Compound  Space group  System  Functional  Computed band gap Eg [eV]  observed
Zn2In  Pmmn  -  HSE06  0.00  -
Mg2Y2Au2AgZn  P-4m2  at the lattice parameters of Mg2Sc2Au2AgZn  HSEsol  0.00  -
Au2CuSbSe4  I-42m  P = 0.5 GPa  HSE06  0.00  -
La5TiIn2N2  I4/mmm  -  r2SCAN  0.00  -
TiPdGe  P-62m  -1% uniaxial strain along [11-20]  HSE06  0.00  -
Ag3SO4F  P-43m  uniaxial strain ∥ [110]: -3%  HSE06  2.58  -
Mg3La3AlGa2Si3  C2  -  PBEsol  0.00  -
LaCaCu2Ga2  P-3m1  -  HSE06  0.00  -
Ge4Si3C  Pm  under biaxial strain of -2.4% in the (100) plane  HSE06  0.00  -
SrHfPd2  P4/mmm  -  HSE06  0.00  -
SO2  P212121  P = 8 GPa  LDA  1.72  -
Sn2Pb3Se2Te3  R3m  uniaxial strain ∥ [1-100]: -2.4%  PBEsol0  0.62  -
alpha-GaTe  -  uniaxial strain ∥ [010]: +3%  r2SCAN+D3(BJ)  1.03  unstrained GaTe (C2/m): band gap 1.66 eV (298 K)
Sc3CoPd2  P4/mmm  -  LDA+SOC  0.00  -
Ta8AlGaGe2  P422  under biaxial strain of +1.2% in the (001) plane  AM05  0.00  -
MnAl  Pm-3m  under biaxial strain of -1.6% in the (110) plane  LDA  0.00  -
T′-La2CuO4  I4/mmm  -2.25% biaxial strain in the (100) plane, other dimensions held  HSE06  0.00  -
Ca2PtFeN  P4/mmm  -  PBEsol  0.00  -
TaNb2Au6  R-3m  P = 6 GPa  r2SCAN+SOC  0.00  -
RhNi2AgAl4  P4/mmm  -  rev-vdW-DF2  0.00  -
In2GaBP4  Pmm2  on the lattice of In2GaBAs4  WC  0.19  -
CrRu2Zn  Fm-3m  at 10 GPa  HSE06  0.00  -
ordered YSb0.2P0.8  Immm  +4.5% [010]/[001] shear strain  r2SCAN  0.00  -
In2GaBAs4  Pmm2  -  HSE06  0.53  -